| formula | case | functional | remark | change in adsorption energy from the clean surface (positive if weaker) [eV] |
|---|---|---|---|---|
| Ti(N(CH3)2)3Cp adsorbed on Si-terminated C54-TiSi2(111) precovered with 13.2 H per nm² | 1.82 nm² cell | optB88-vdW//rev-vdW-DF2 | the same calculation in rev-vdW-DF2 missed its lab check on clean surfaces; the search may have missed a lower arrangement of the layer; may include a further rebuilding of the surface; it binds differently on the clean surface | 0.44 |
| NH₂* on hfac-precovered Ru(0001) (1.3 hfac/nm²) | 1.59 nm² cell, hfac: hexafluoroacetylacetonate | rev-vdW-DF2 | this method missed its lab check on clean surfaces; the clean surface's cell may differ in width | -0.05 |
| Si₂Cl₆ on Ni-terminated δ-Ni₂Si(100) (b < a < c setting) with 13.4 Si nm⁻² preadsorbed | slab area 1.05 × 10⁻¹⁴ cm² per cell | r2SCAN+rVV10//rev-vdW-DF2 | the same calculation in rev-vdW-DF2 missed its lab check on clean surfaces; it binds differently on the clean surface | 0.73 |
| SiH2I adsorbed on Si-terminated tetragonal MoSi2(112) precovered with 3.6 (Cp) per nm² | 1.65 nm² cell | rev-vdW-DF2 | this method missed its lab check on clean surfaces; the layer rearranges into a higher form than its reference, and a lower one may exist; the search may have missed a lower arrangement of the layer; the clean surface's cell may differ in width | 1.02 |
| adsorbed (CH₃)₃CNH₂ on Mo(110) with preadsorbed (CH₃)₃CN at 2.9 per nm² | slab area 1.75 × 10⁻¹⁴ cm² per cell | r2SCAN+rVV10//rev-vdW-DF2 | the same calculation in rev-vdW-DF2 missed its lab check on clean surfaces; the clean surface's cell may differ in width | 0.93 |
| CH₃/Al-terminated θ-CuAl₂(001) with 2.2 dmap nm⁻² preadsorbed | 1.83 nm² cell, dmap: 1-dimethylamino-2-propoxide | optB88-vdW//rev-vdW-DF2 | the same calculation in rev-vdW-DF2 missed its lab check on clean surfaces; the surface itself rearranges; the clean surface's cell may differ in width | 0.05 |
| NH₃_ad on the iridium (111) facet already bearing Cp ligands at a surface density of 1.9 nm⁻² | slab area 1.61 × 10⁻¹⁴ cm² per cell | r2SCAN+rVV10//rev-vdW-DF2 | the same calculation in rev-vdW-DF2 missed its lab check on clean surfaces; the layer has a lower arrangement that the search missed; the clean surface's cell may differ in width | 0.35 |
| Rh(CH2CHCH2)3 adsorbed on Rh(111) precovered with 5.1 O per nm² | 1.57 nm² cell | rev-vdW-DF2 | this method missed its lab check on clean surfaces; an adsorbed state may be short-lived; it may split as it lands; it binds differently on the clean surface | 0.51 |
| SiHCl₃ adsorbed on a NiSi(111) surface terminated by nickel and silicon and already carrying 1.9 cyclopentadienyl ligands per square nanometer | slab area 1.54 × 10⁻¹⁴ cm² per cell | optB88-vdW//rev-vdW-DF2 | the same calculation in rev-vdW-DF2 missed its lab check on clean surfaces; the clean surface's cell may differ in width | -0.17 |
| SiHI2 adsorbed on Si-terminated CoSi2(111) precovered with 1.3 iPr-amd per nm² | 1.49 nm² cell, iPr-amd: N,N'-diisopropylacetamidinate | optB88-vdW//rev-vdW-DF2 | the same calculation in rev-vdW-DF2 missed its lab check on clean surfaces; an adsorbed state may be short-lived; the clean surface's cell may differ in width | 0.12 |
| Ru(EtCp)2 adsorbed on Al-terminated RuAl(100) precovered with 6.2 CH3 per nm² | 1.61 nm² cell | rev-vdW-DF2 | this method missed its lab check on clean surfaces; it binds differently on the clean surface | -0.03 |
| adsorbed SiH₂I on the silicon-terminated (101̄2) surface of NbSi₂ already bearing 3.9 N(CH₃)₂ per square nanometer | slab area 1.53 × 10⁻¹⁴ cm² per cell | RPBE//rev-vdW-DF2 | the same calculation in rev-vdW-DF2 missed its lab check on clean surfaces; the layer rearranges into a higher form than its reference, and a lower one may exist; a bond is so stretched that an adsorbate may be little more than its pieces | 1.07 |